Within DFT (r2SCAN), interstitial O near the Al₂O₃/GaN(0001) interface (0.2 Å into the amorphous Al2O3 from interface 2, the N face, (000-1), of GaN against Al2O3, bonded to 3 Al at charge 0, bonded to 4 Al at charge -2) (remark: one site in one model; the defect moves or rebonds away from this site; its depth differs with its charge; the same calculation in HSE06 missed its lab check) is found to have a trap energy E_T − E_V for the 0/-2 transition, with respect to the GaN valence band of 1.34 eV.
Within HISS, S on N's site with added H near the interface of SiO2 on the polar faces of GaN (Ga-face GaN(0001)/SiO₂, interface no. 1, 3.9 Å on the GaN side) (remark: one site in one model; a metastable level in HSE06; the same calculation in HSE06 missed its lab check) is found to have a trap energy E_T − E_V for the +2/+1 transition, with respect to the GaN valence band of 3.79 eV and a trap energy E_T − E_V for the +1/0 transition, with respect to the GaN valence band of 2.40 eV.
Within HISS, Ga replacing Si near the interface of Si₃N₄ on the polar GaN surfaces (2.8 Å into the amorphous Si3N4 from interface 2, the N face, (000-1), of GaN against Si3N4, at a site bonded to 4 N) (remark: one site in one model; the same calculation in HSE06 missed its lab check) is found to have a trap energy E_T − E_V for the 0/-1 transition, with respect to the GaN valence band of 1.14 eV.
Within hybrid DFT (HSE06), Ga vacancy near the interface of coherently strained Al₀.₂₅Ga₀.₇₅N on GaN(0001) (3.5 Å into Al₀.₂₅Ga₀.₇₅N from interface 2, the N-polarity (000-1) surface of GaN adjoining Al₀.₂₅Ga₀.₇₅N, 4 N first neighbours) (remark: one site in one model; a metastable level; the defect moves or rebonds away from this site; includes a wider rearrangement of the stack; a broken-symmetry spin state; this method missed its lab check) is found to have a trap energy E_T − E_V for the +2/+1 transition, with respect to the GaN valence band of 0.51 eV, an energy from the +2/+1 defect transition level up to the GaN CBM of 2.70 eV, a trap energy E_T − E_V for the +2/+1 transition, with respect to the Al₀.₂₅Ga₀.₇₅N valence band of 0.75 eV and an energy from the +2/+1 defect transition level up to the Al₀.₂₅Ga₀.₇₅N CBM of 2.96 eV.
Within DFT (r2SCAN), a Ga-site vacancy with 2 H atoms added, near the interface of Al₂SiO₅ on (0001) GaN (Ga-face GaN(0001)/Al₂SiO₅, interface no. 1, 3.5 Å on the GaN side) (remark: one site in one model; includes a wider rearrangement of the stack; an unsure charge correction; the same calculation in HSE06 missed its lab check) is found to have a trap energy E_T − E_V for the +4/+3 transition, with respect to the GaN valence band of 0.19 eV, a trap energy E_T − E_V for the +3/0 transition, with respect to the GaN valence band of 0.67 eV and a trap energy E_T − E_V for the +3/-1 transition, with respect to the GaN valence band of 0.71 eV.